Calculated properties

- Sc5AgZn4 [P4/mmm]: r²SCAN silver electric field gradient (V$_{zz}$) -1.76 ×10²¹ V/m², EFG asymmetry parameter η at the Ag site 0.00
- Mg$_4$RhZn [I4/mcm]: r²SCAN magnesium electric field gradient (V$_{zz}$) 1.98 ×10²¹ V/m², EFG asymmetry parameter η at the Mg site 0.98, Mg quadrupolar coupling magnitude 9.53 MHz, highest ν$_{NQR}$(Mg) 2.53 MHz, rhodium electric field gradient (V$_{zz}$) -5.42 ×10²¹ V/m², EFG asymmetry parameter η at the Rh site 0.00
- RbTlCeF6 [P42nm]: r²SCAN rubidium electric field gradient (V$_{zz}$) 3.39 ×10²¹ V/m², EFG asymmetry parameter η at the Rb site 0.55, Rb quadrupolar coupling magnitude 10.9 MHz, highest ν$_{NQR}$(Rb) 5.73 MHz, thallium electric field gradient (V$_{zz}$) 4.94 ×10²¹ V/m², EFG asymmetry parameter η at the Tl site 0.77
- BaScNi$_4$P$_4$ [P4/mmm]: r²SCAN barium electric field gradient (V$_{zz}$) -8.30 ×10²¹ V/m², EFG asymmetry parameter η at the Ba site 0.00, Ba quadrupolar coupling magnitude 47.3 MHz, highest ν$_{NQR}$(Ba) 23.7 MHz, scandium electric field gradient (V$_{zz}$) -0.89 ×10²¹ V/m², EFG asymmetry parameter η at the Sc site 0.00
- LaCeN$_2$I [P2$_1$/m]: r2SCAN+rVV10 iodine electric field gradient (V$_{zz}$) -5.69 ×10²¹ V/m², EFG asymmetry parameter η at the I site 1, I quadrupolar coupling magnitude 94.7 MHz, highest ν$_{NQR}$(I) 25.1 MHz
- Ca$_5$MgAu$_6$ [Immm]: r²SCAN magnesium electric field gradient (V$_{zz}$) 0.33 ×10²¹ V/m², EFG asymmetry parameter η at the Mg site 0.04, Mg quadrupolar coupling magnitude 1.58 MHz, highest ν$_{NQR}$(Mg) 0.473 MHz
- LaBi2O4At [P4/mmm]: r²SCAN lanthanum electric field gradient (V$_{zz}$) -9.74 ×10²¹ V/m², EFG asymmetry parameter η at the La site 0.00, La quadrupolar coupling magnitude 48.5 MHz, highest ν$_{NQR}$(La) 10.4 MHz, bismuth electric field gradient (V$_{zz}$) -16.0 ×10²¹ V/m², EFG asymmetry parameter η at the Bi site 0.00
- F7ThTl3 [Cmcm, #63]: r²SCAN thorium electric field gradient (V$_{zz}$) 22.9 ×10²¹ V/m², EFG asymmetry parameter η at the Th site 0.07, Th quadrupolar coupling magnitude 1726 MHz, highest ν$_{NQR}$(Th) 517 MHz
- La$_3$BiO$_6$ [R$\bar{3}$]: r²SCAN lanthanum electric field gradient (V$_{zz}$) -13.8 ×10²¹ V/m², EFG asymmetry parameter η at the La site 0.43, La quadrupolar coupling magnitude 68.5 MHz, highest ν$_{NQR}$(La) 14.4 MHz
- Cr2Te3 [P-31c]: r²SCAN tellurium electric field gradient (V$_{zz}$) 9.28 ×10²¹ V/m², EFG asymmetry parameter η at the Te site 0.17
- TaPd$_4$Cu$_5$ [P$\bar{1}$]: r²SCAN tantalum electric field gradient (V$_{zz}$) 10.9 ×10²¹ V/m², EFG asymmetry parameter η at the Ta site 0.59, Ta quadrupolar coupling magnitude 833 MHz, highest ν$_{NQR}$(Ta) 172 MHz
- Ta3CoRu2 [Cmmm]: r²SCAN cobalt electric field gradient (V$_{zz}$) 1.11 ×10²¹ V/m², EFG asymmetry parameter η at the Co site 0.02, Co quadrupolar coupling magnitude 11.3 MHz, highest ν$_{NQR}$(Co) 2.42 MHz